Computed values

Within DFT-PBEsol, B2 TiFe is found to have a D(E) averaged from about 0.4 eV below to about 0.4 eV above E_F of 0.401 states/eV per atom.
Experimentally, Nb (Im-3m) has a mean surface energy of 2.1 J/m² (high temperature, printed temperature unit doubtful). Within optB86b-vdW, bcc niobium (110) (thickness t = 13.8 Å) is found to have an E_surf of 2.41 J m⁻².
Within PET-OMat-S (machine-learned potential), a nanosheet of CuScAsCl (R3m) (1L) (remark: doubtful: it includes the strain energy of another functional's geometry) is found to have a formation enthalpy of -0.75 eV per atom.
In2AlGaPAs3 (Pmm2) was studied in PBE+D3(BJ) (remark: doubtful: it includes the strain energy of another functional's geometry), where its E_mix (ref. In₂Ga₂PAs₃ and In₂Al₂PAs₃, both Pmm2) equals 4.772 meV/atom.
Within r2SCAN+D3(BJ), ZrSn₂PtSe₈ (P2/m) is found to have a m_e* of 0.48 m₀.
A nanosheet of In₂AsBi (P4mm) (3-layer stack) was studied in PBEsol+D3, where its theoretical energy gap equals 0.00 eV.
ordered YSc₀.₅In₀.₅N₂ (112̄0) (R3̄m) (thickness t = 6.7 Å) was studied in DFT-PBEsol (remark: doubtful: it includes the strain energy of another functional's geometry), where its E_surf equals 2.18 J m⁻².
Experimentally, BN (cubic, F-43m) has an electron affinity of -0.3 eV. Within HSE06@PBE, a (110)-oriented surface of boron nitride (BN) (F4̄3m) (thickness t = 7.6 Å) is found to have a CBM depth below vacuum of 3.55 eV.